Calculated properties

LAK gives Ag2Te2Se (C2/m) (-4.5% biaxial strain in the (001) plane) a density of states within about 0.2 eV of the Fermi energy of 0.448 states/eV per atom.
r²SCAN gives Mo₂PtSi₂ (C2/m) a formation enthalpy of -0.30 eV/atom.
HSE06 predicts that Ag₂NiW₃ (P4/mmm) (on the lattice of W3Ir2Ni) has a density of states within about 0.2 eV of the Fermi energy of 0.764 states/eV per atom, a Hill-averaged shear modulus GH of 81.35 GPa, a VRH-averaged elastic modulus E of 223.9 GPa, a C11 of 351.9 GPa, a C12 of 256.4 GPa and a C13 of 279.8 GPa.
v2-sregTM predicts that NiPSbZr₂ (P6₃/mmc) (+3.6% biaxial strain in the (0001) plane, other dimensions held) has a density of states within about 0.2 eV of the Fermi energy of 0.609 states/eV per atom.